Computed values

Q: What does MACE-MPA-0 (machine-learned potential) give for tetragonal CaLa₂Pt₂(101) surface (space group P4/mbm, #127) (14.4 Å film)?
A: The surface energy σ is 0.8 J m-2.

Task: estimate the PET-OMat-S (machine-learned potential) result for trigonal Co₂NiCu₃ (space group P3m1, #156).
Answer: ΔE_f 0.1 eV atom⁻¹

Task: estimate the HISS result for the (10-10) surface of HfAu2Al (space group P63/mmc) (11.4 Å film) (remark: doubtful).
Answer: near-Fermi-level density of states (DOS, window half-width ≈ 0.2 eV) 0.334 states/eV per atom

Q: What does r²SCAN give for monoclinic TiIrAu (space group C2/m, #12)?
A: The near-Fermi-level density of states (DOS, window half-width ≈ 0.2 eV) is 0.561 states/eV per atom.

Q: What does r²SCAN+rVV10 give for tetragonal MgMnAu₁₄ (space group P4/mmm, #123)?
A: The near-Fermi-level density of states (DOS, window half-width ≈ 0.4 eV) is 0.302 states/eV per atom, the spin polarisation of the electronic states near the Fermi level is -8.02 % and the maximum local spin moment is 4.480 μB.

Q: What does GGA-PBEsol give for trigonal Y₂ZrRh₃ (space group P3̄m1, #164)?
A: The lowest optical phonon frequency at Γ (imaginary shown as negative) is 79.93 cm^-1.

Q: What does r²SCAN give for monoclinic Ba₃Pd₃Cu (space group C2/m, #12)?
A: The shortest nearest-neighbor distance is 2.543 angstrom.

Task: estimate the HSE06 result for a Zn-on-Pd substitution (Zn(Pd)) in orthorhombic ZrRhPdAu (space group Pmmm, #47) (1 in 8) (remark: doubtful: it includes the strain energy of another functional's geometry).
Answer: substitutional energy 2.1 eV